learned potential, on a structure that it relaxed and DFT didn't predicts that CuGa2Li2(01-15) surface (R-3m, No. 166) has an adsorption energy of CO by a learned potential, on a structure that it relaxed and DFT didn't of -0.33 eV.
learned potential, on a structure that it relaxed and DFT didn't gives Ni4Si4Ti3(001) surface (Immm, No. 71) an adsorption energy of CO by a learned potential, on a structure that it relaxed and DFT didn't of -2.11 eV.
learned potential, on a structure that it relaxed and DFT didn't predicts that C2CrTi(10-14) surface (R-3m, No. 166) has an adsorption energy of CO by a learned potential, on a structure that it relaxed and DFT didn't of -0.95 eV.
learned potential, on a structure that it relaxed and DFT didn't gives the (111) surface of L12 AgAu3 (Pm-3m) an adsorption energy of CO by a learned potential, on a structure that it relaxed and DFT didn't of -0.18 eV.
learned potential, on a structure that it relaxed and DFT didn't predicts that C2HfNb(10-14) surface (R-3m, No. 166) has an adsorption energy of CO by a learned potential, on a structure that it relaxed and DFT didn't of -0.66 eV.
learned potential, on a structure that it relaxed and DFT didn't gives As2BTi6(10-10) surface (P-62m, No. 189) an adsorption energy of CO by a learned potential, on a structure that it relaxed and DFT didn't of -2.66 eV.
learned potential, on a structure that it relaxed and DFT didn't predicts that CSiTa2(0001) surface (P63/mmc, No. 194) has an adsorption energy of CO by a learned potential, on a structure that it relaxed and DFT didn't of -2.09 eV.
learned potential, on a structure that it relaxed and DFT didn't predicts that Ga3Sb3Ti10(100) surface (Fmm2, No. 42) has an adsorption energy of CO by a learned potential, on a structure that it relaxed and DFT didn't of -2.33 eV.
learned potential, on a structure that it relaxed and DFT didn't gives OsTa2Tc(110) surface (Fm-3m, No. 225) an adsorption energy of CO by a learned potential, on a structure that it relaxed and DFT didn't of -1.81 eV.
learned potential, on a structure that it relaxed and DFT didn't gives HfN2Ti2(011) surface (Immm, No. 71) an adsorption energy of CO by a learned potential, on a structure that it relaxed and DFT didn't of -2.26 eV.
learned potential, on a structure that it relaxed and DFT didn't predicts that the (112) surface of NdIr2Ge2 (P4/nmm) has an adsorption energy of CO by a learned potential, on a structure that it relaxed and DFT didn't of -1.79 eV.
learned potential, on a structure that it relaxed and DFT didn't gives the (001) surface of Sr2Rh4SnSb3 (P-4m2) an adsorption energy of CO by a learned potential, on a structure that it relaxed and DFT didn't of -1.69 eV.
learned potential, on a structure that it relaxed and DFT didn't gives Al2Pt5Zn(221) surface (Cmmm, No. 65) an adsorption energy of CO by a learned potential, on a structure that it relaxed and DFT didn't of -1.54 eV.
learned potential, on a structure that it relaxed and DFT didn't gives CrRuV4(010) surface (Cmmm, No. 65) an adsorption energy of CO by a learned potential, on a structure that it relaxed and DFT didn't of -3.48 eV.
learned potential, on a structure that it relaxed and DFT didn't predicts that Ru3Si2W(001) surface (P4/mmm, No. 123) has an adsorption energy of CO by a learned potential, on a structure that it relaxed and DFT didn't of -0.84 eV.
learned potential, on a structure that it relaxed and DFT didn't predicts that AsNdRh2(010) surface (Cmcm, No. 63) (slab: large) has an adsorption energy of CO by a learned potential, on a structure that it relaxed and DFT didn't of -1.86 eV.
learned potential, on a structure that it relaxed and DFT didn't predicts that GeOsTi(110) surface (Ima2, No. 46) has an adsorption energy of CO by a learned potential, on a structure that it relaxed and DFT didn't of -2.49 eV.
learned potential, on a structure that it relaxed and DFT didn't gives the (101) surface of SrIr4In2Ge4 (I-42m) an adsorption energy of CO by a learned potential, on a structure that it relaxed and DFT didn't of -2.98 eV.
learned potential, on a structure that it relaxed and DFT didn't predicts that rock-salt CNb(100) surface has an adsorption energy of CO by a learned potential, on a structure that it relaxed and DFT didn't of -0.70 eV.
learned potential, on a structure that it relaxed and DFT didn't gives BiCZr3(010) surface (Pnma, No. 62) (slab: large) an adsorption energy of CO by a learned potential, on a structure that it relaxed and DFT didn't of -3.02 eV.
learned potential, on a structure that it relaxed and DFT didn't gives Ag2F4Ni(010) surface (Pbam, No. 55) (slab: large) an adsorption energy of CO by a learned potential, on a structure that it relaxed and DFT didn't of -0.55 eV.
learned potential, on a structure that it relaxed and DFT didn't gives BiSb3Se6(20-1) surface (P21/m, No. 11) (slab: large) an adsorption energy of CO by a learned potential, on a structure that it relaxed and DFT didn't of -0.19 eV.
learned potential, on a structure that it relaxed and DFT didn't gives AsZnZr2(100) surface (P21/m, No. 11) an adsorption energy of CO by a learned potential, on a structure that it relaxed and DFT didn't of -1.38 eV.
learned potential, on a structure that it relaxed and DFT didn't predicts that CrB-type BNb(010) surface (Cmcm, No. 63) has an adsorption energy of CO by a learned potential, on a structure that it relaxed and DFT didn't of -3.22 eV.